Simulation summary

[HSE06+D3(BJ)] HSbS2 [P-1], neutral Sb interstitial, 32-atom cell, from the pure elements (remark: doubtful: it includes the strain energy of another functional's geometry): E_form = 1.65 eV
[DD-RSH-CAM] MgMoN2 [P63/mmc]: calculated largest eigenvalue gap in the neighborhood of the Fermi level = 1.263 eV, calculated ε(lowest unoccupied) − ε(highest occupied) = 1.263 eV
[r2SCAN+SOC] Ti₅RhSb₂ [I4/mcm]: calculated band gap E_g = 0.00 eV
[PBEsol+DMFT] TiTa₃Mn₈ [P3m1]: largest screened d-shell local moment in the paramagnetic phase = 0.647 μ_B, largest instantaneous d-shell magnetic moment = 2.092 μ_B
[MACE-MPA-0 (machine-learned potential)] RuCo3Ni3Zn [Fmm2]: Hill shear modulus = 94.32 GPa, VRH Young's modulus = 243.0 GPa, maximum phonon frequency at Γ (simulation cell) = 243.7 cm-1, E_mix (ref. RuNi₆Zn and RuCo₆Zn, both P4/mmm) = 1.557 meV per atom, ν_H = 0.288, longitudinal acoustic velocity (polycrystalline average) = 5.863 km/s
[DFT (r2SCAN)] BaCdOSe [P6₃mc], In_{Cd}, 1 out of 8: energy of substitution = 0.85 eV
[hybrid DFT (HSE06)] Mg₉In₄ [I4/m], V_{In}⁰, 39-atom supercell, Mg-rich conditions (remark: doubtful: it includes the strain energy of another functional's geometry): E_form = 0.82 eV
[DD-RSH-CAM] calcium metavanadate (CaV₂O₆) [C2/m], Re_{V}, Re doping level: 16.7% (remark: doubtful): calculated largest eigenvalue gap in the neighborhood of the Fermi level = 3.698 eV, total spin moment per cell = 2 μ_B
[HISS] Sr₂AsI(112̄0) [R3̄m], thickness t = 18.2 Å: calculated minimum direct band gap = 1.896 eV
[DFT-PBEsol] super-Cmcm indium(III) antimonide, W_{In} (site 1 of 2), 1 out of 12: energy of substitution = 2.26 eV
[DFT (r2SCAN)] WPt₃Cu₂(1 1 0) [P4/mmm], thickness t = 7.8 Å: DOS within ~0.2 eV of E_F = 0.640 states/eV per atom
[hybrid DFT (HSE06)] CaYO₄ [Cm] (remark: doubtful: it includes the strain energy of another functional's geometry): E_form = -2.29 eV/atom
[DFT-PBEsol] ordered Li₂SiSe₀.₅S₂.₅ [Cm]: average high-frequency dielectric constant = 4.605, polarization-averaged long-wavelength refractive index = 2.146
[BEEF-vdW] GaAl3N2As2 [P3m1], Si substituting for As (next to 4 Al), 1 in 8: DOS within ~0.4 eV of E_F = 0.146 states/eV per atom
[DFT-PBEsol] Li2TiO3 [C2/c], (010) surface, 4.3 Å film: calculated band gap E_g = 2.24 eV
[DFT (r2SCAN)] Ca₂AgCu₄As₃ [P4̄m2], Cu_{As}⁰ (4-fold site), 30-atom supercell: average outward breathing displacement of the defect's nearest neighbours = 0.052 angstrom, maximum host-atom displacement Δr_max = 0.141 angstrom
[optB88-vdW] LaNi₆Ge₄ [P6̄m2], Zn_{Ge} (9-fold site), 1 out of 12 (remark: doubtful: it includes the strain energy of another functional's geometry): energy of substitution = 0.68 eV
[rev-vdW-DF2] Bi2O2ClBr [P4mm], Pb substituting for Bi (site 2 of 2), 1 in 8: energy of substitution = 1.29 eV
[LDA (VWN)] Y₂SSe₂(0 1 0) [Immm], thickness t = 8.4 Å (remark: doubtful: it includes the strain energy of another functional's geometry): surface formation energy = 0.56 J m⁻²
[DFT (r2SCAN)] Zn₂Mo₃O₈ [P6₃mc], Sn_{Mo}, 1 out of 6 (remark: doubtful: the cells may differ in a second way, such as a distortion that only some of them made, so their differences needn't come from the stated change): energy of substitution = 2.14 eV
[DFT (r2SCAN)] B20 RuGe [P2₁3], Cd_{Ru}, 1 out of 16: a = 4.879 angstrom, average distance from the dopant site to its 13 nearest neighbors = 2.843 angstrom, change in average atomic volume = 1.555 %
[DFT (r2SCAN)] Na5Cl4Br [C2/m], (010) surface, 8.0 Å film: ionization potential = 6.44 eV
[DFT-PBEsol] Ti₄InSbN₂ [P6̄m2]: lowest q = 0 optical phonon frequency ν_opt (minus sign if imaginary) = 71.75 cm-1
[DFT (LDA)] Ca3Ag2F8 [P2/m], (100) surface, 13.3 Å film: E_vac − E_CBM = 4.21 eV